Calculated properties

Formula  Symmetry  Theory  Mean atomic volume [A^3/atom]
Hf2HgS  R-3m  r2SCAN meta-GGA  19